- Sc3C2 (P-3m1): r²SCAN (remark: without LO-TO splitting) maximum zone-center phonon frequency (no LO-TO splitting) 614 cm⁻¹
- Mn3Fe5 (R32): r²SCAN lattice parameter a 6.851 angstrom, unit-cell edge length c 7.799 angstrom, density ρ 6.979 g/cc, average nearest-neighbor distance ⟨d_NN⟩ 2.430 angstrom
- Ni4PdCo (P3m1), uniaxial strain ∥ [11-20]: +2.4%: LDA theoretical E_gap 0.00 eV
- Ti2NbMoN4 (P-6m2): PBEsol lowest zone-centre optic mode frequency (negative when imaginary) 134.7 cm⁻¹, phonon resistivity ρ_ph perpendicular to c at room temperature 43.22 μΩ-cm, c-axis electron-phonon resistivity at room temperature 247.3 μΩ-cm, EPC constant λ 0.597, electron mean free path (EMFP) at room temperature 2.295 nm
- InNiRh2B (P4/mmm): MACE-MPA-0 (machine-learned potential) bulk elastic modulus 174 GPa
- gallium(III) sulfide (Ga2S3) (Pbcn): PBEsol theoretical E_gap 0.59 eV; vs measured: Ga2S3 (Cc): band gap 3.2 eV
- SbSO (I4/mmm), -1% uniaxial strain along [110]: PET-MAD-S 1.6 (machine-learned potential) (remark: without LO-TO splitting) maximum zone-center phonon frequency (no LO-TO splitting) 534 cm⁻¹
- ZnPt2ScLa (I-4m2), +3% biaxial strain parallel to (001): AM05 (remark: without LO-TO splitting) maximum zone-center phonon frequency (no LO-TO splitting) 246 cm⁻¹